Computed values

DFT (PBEsol) run on cubic Ba2HfZrO6 in No. 225, under biaxial strain of -3% in the (001) plane (remark: without LO-TO splitting) finished: highest zone-center phonon = 893 cm-1
hybrid DFT (HSE06) run on trigonal Hf3Pt2SSe9 in No. 156, with the lattice vectors of Hf3Zr2SSe9 finished: calculated band gap = 1.06 eV
DFT-LDA run on LiTi2As3 in P-4m2 finished: calculated band gap = 0.00 eV
hybrid DFT (HSE06) run on cubic Hf3ZrCN3 in No. 221, under biaxial strain of -0.8% in the (110) plane finished: calculated band gap = 0.00 eV
DFT (r2SCAN) run on rhombohedral MgCd2Zn2S5 in No. 160 finished: hole mass (harmonic mean over directions) = 0.565 m_e
DFT (r2SCAN) run on tetragonal In2Al3PAs4 in No. 119, [001], [100] shear strain component = +3.6% (remark: without LO-TO splitting) finished: highest zone-center phonon = 413 cm-1
hybrid DFT (HSE06) run on tetragonal YScIn2N4 in No. 111 finished: calculated band gap = 1.83 eV
r2SCAN+D3(BJ) run on tetragonal Cs3RbTe2 in No. 115, under biaxial strain of -1.5% in the (001) plane finished: volume = 55.9 Å³/atom